First-principles data

Calculations on interstitial C at the Σ7 (321)[-111] symmetric tilt grain boundary in bcc W (1 C atom per 0.38 nm² of GB, loaded normal to the GB at 0 K, lateral dimensions fixed, 60-site bicrystal, minimum width 5.5 Å, GB spacing 13 Å, strain relative to the clean bicrystal length, tension positive) with DFT-r2SCAN yield an axial stress at an applied strain of 13.5% of 27.8 GPa, an axial stress at an applied strain of 15% of 29.1 GPa and an axial stress at an applied strain of 18% of 25.7 GPa. With DFT-PBEsol, we obtain for the (11-22) symmetric tilt grain boundary about [1-100] in h.c.p. Ru (loading along the GB normal at 0 K, no Poisson relaxation, 44-site bicrystal cell, narrowest dimension 4.7 Å, GB separation 13 Å, cutoff 450 eV, strain from clean bicrystal length L_0, σ > 0 in tension) (remark: not fully relaxed) an axial stress at an applied strain of 21% of 28.3 GPa. Calculations on the Σ3 (112)[1-10] symmetric tilt GB of CsCl-prototype IrAl (loading along the GB normal at 0 K, no Poisson relaxation, 40-site bicrystal cell, narrowest dimension 4.2 Å, GB separation 12 Å, cutoff 450 eV, strain from clean bicrystal length L_0, σ > 0 in tension) with DFT-r2SCAN (remark: not fully relaxed) yield an axial stress at an applied strain of 14.25% of 20.6 GPa and an axial stress at an applied strain of 15% of 20.5 GPa. Calculations on the Σ59 (553)[1-10] symmetric tilt grain boundary in fcc Cu (loading along the GB normal at 0 K, no Poisson relaxation, 50-site bicrystal cell, narrowest dimension 2.5 Å, GB separation 12 Å, cutoff 450 eV, strain from clean bicrystal length L_0, σ > 0 in tension) with DFT-r2SCAN yield an axial stress at an applied strain of 0% of 0.1 GPa, an axial stress at an applied strain of 3% of 5.9 GPa and an axial stress at an applied strain of 6% of 9.7 GPa. Calculations on the (11-21) symmetric tilt grain boundary about [1-100] in h.c.p. Ti (loading along the GB normal at 0 K, no Poisson relaxation, 36-site bicrystal cell, narrowest dimension 5.1 Å, GB separation 13 Å, cutoff 450 eV, strain from clean bicrystal length L_0, σ > 0 in tension) with DFT-r2SCAN (remark: a lower structure of the boundary may exist; the cell's two boundaries interact; not fully relaxed) yield an axial stress at an applied strain of 36% of 12.0 GPa.